According to rev-vdW-DF2, SiF<sub>2</sub>N(CH<sub>3</sub>)<sub>2</sub> dissociation into N(CH<sub>3</sub>)<sub>2</sub> and SiF<sub>2</sub> on the Si-terminated (011) surface of PtSi (lattice axes b < a < c) has a N-Si distance in the transition state (breaking bond) of 2.68 Å, a magnitude of the transition state's imaginary frequency (rigid slab) of 128 cm-1, a net Bader charge on the adsorbate in the transition state of -0.20 e and a zero-point correction to the forward barrier of -0.06 eV.
At the rev-vdW-DF2 on r²SCAN+rVV10 geometries level, one Mo atom on free-standing monolayer 1H-MoSe2 with two neighbouring empty Se columns (remark: the same calculation in r2SCAN+rVV10 missed its lab check) shows a binding energy (at its deepest site, against the free atom, positive if bound) of 5.64 eV, an energy relative to the free atom (at the transition state for passing through) of -4.79 eV, an energy relative to an adatom on the pristine sheet (at its deepest site) of -4.53 eV and an energy relative to an adatom on the pristine sheet (at the transition state for passing through) of -3.67 eV.
At the HISS level, V_O with added N near the a-SiO<sub>2</sub>/a-InGaZnO<sub>4</sub> interface (at a depth of 1.3 Å in amorphous InGaZnO<sub>4</sub> from interface 1) (remark: one site in one model; a metastable level in HSE06; the same calculation in HSE06 missed its lab check) shows a transition level above valence band of amorphous InGaZnO4 (+1/0) of 1.46 eV.
At the RPBE at r²SCAN's lattice level, a C-for-O substitution complexed with a C-for-O substitution (CO–CO) in β-Ga<sub>2</sub>O<sub>3</sub> (C1-symmetric defect at the 3-fold O site, q = +2) shows a bond length C-C (at the defect) of 1.258 Å.
At the rev-vdW-DF2//r²SCAN+rVV10 level, the reaction SiHCl(g) + H* → SiH2Cl* (insertion in a surface bond) at a surface Si atom on H-covered 4H-SiC(0001) (0.98 nm² cell) (remark: not checked against measurements) shows an adsorption energy before reaction (negative if bound) of -0.43 eV and a reaction energy (from the separated reactants to the product) of -1.79 eV.
According to r²SCAN-D4//ωB97X-D3(BJ), the formation of the C<sub>2</sub>H<sub>4</sub>⁺/NiCl<sub>2</sub>⁻ ion pair in electron collisions with free NiCl<sub>2</sub>(C<sub>2</sub>H<sub>4</sub>) molecules (remark: not checked against measurements) has a thermochemical threshold energy at 0 K of 8.19 eV.
At the r2SCAN meta-GGA level, a Ga atom (bonded to 4 O; 3.59 Å from the defect) at interstitial H (charge +1; as a hydroxyl; nearest metals Ga at 2.3 Å, Zn at 2.5 Å, Zn at 2.9 Å, In at 3.0 Å and In at 3.1 Å) in amorphous In-Ga-Zn-O (In:Ga:Zn = 2:2:1) (remark: not checked against measurements; a learned potential made the glass; without the cell's charged background, about 0.2 eV higher per unit of positive charge; with the core hole its sign may differ) shows an initial-state Ga 1s binding-energy shift (relative to its element's mean in the defect-free film) of 0.14 eV and an initial-state Ga 1s binding-energy shift (relative to the same atom without the defect) of 0.02 eV.
According to optB88-vdW//rev-vdW-DF2, SiF2 adsorbed on Si-terminated tetragonal MoSi2(112) (remark: the same calculation in rev-vdW-DF2 missed its lab check) has an adsorption energy (negative if bound) of -1.76 eV and a formation energy (against HF(g), SiH4(g) and H2(g)) of -2.96 eV.
At the r2SCAN meta-GGA level, interstitial H (charge -1) in amorphous indium-gallium oxide (1:1 In:Ga) (remark: not checked against measurements; a learned potential made the glass; without the cell's charged background, about 0.2 eV higher per unit of positive charge; with the core hole its sign may differ; some sites include a lasting rearrangement of the glass; most sites probably have a lower form) shows an initial-state O 1s binding-energy shift (averaged over the O within 4 Å of the defect, relative to the same atoms without it, mean over 16 sites) of -0.12 eV, an initial-state O 1s binding-energy shift (averaged over the O within 4 Å of the defect, relative to the same atoms without it, lowest of 16 sites) of -0.30 eV and an initial-state O 1s binding-energy shift (averaged over the O within 4 Å of the defect, relative to the same atoms without it, highest of 16 sites) of 0.06 eV.
At the r²SCAN+rVV10 level, the reaction N-H* + HfCp(NMe2)3 → N-Hf(C5H5)(NMe2)2* + HNMe2 (HfCp(NMe2)3 = (cyclopentadienyl)tris(dimethylamido)hafnium) at a full inhibitor layer of acetic acid (bound by AcOH + NH2* → C2H3O2* + NH3; 4.3 per nm²) on amorphous Si3N4 with 4.3 NH2 and 4.3 NH per nm² (1.16 nm² cell) (remark: not checked against measurements; from a constrained structure, not a true saddle; its edge-sharing tetrahedra may be unusually reactive; one patch of a glass that a learned potential made; the slab has a lower form) shows a transition-state energy (relative to the separated reactants) of 1.17 eV, an activation barrier (from the adsorbed state) of 2.05 eV and a shift of the transition-state energy by the inhibitor (inhibited less uninhibited surface, each at its best site) of 1.66 eV.
At the PBE0-D3(BJ)/SMD//B3LYP-D4 with no outer waters level, the aqueous conversion of [MoO2(C9H6NO)(OH)(H2O)] (distorted octahedral, singlet, ligand bound by 1 phenolic O and 1 ring N) to [MoO3(C9H7NO)] (tetrahedral, singlet, ligand bound by 1 phenolic O, protonated at ring N) (balanced by liquid water; ligand, in any protonation state: 8-hydroxyquinolinate) (remark: not checked against measurements) shows a standard Gibbs energy change at 25 °C of 9.9 kJ/mol.
At the rev-vdW-DF2 level, subsurface O interstitial in Rh(110) (O in its lowest-energy position at 2.15–4.3 Å depth, 1.6 atoms nm⁻²) shows a vibrational frequency of O in the fixed host (lowest of three modes) of 576 cm⁻¹, a vibrational frequency of O in the fixed host (middle of three modes) of 587 cm⁻¹ and a vibrational frequency of O in the fixed host (highest of three modes) of 616 cm⁻¹.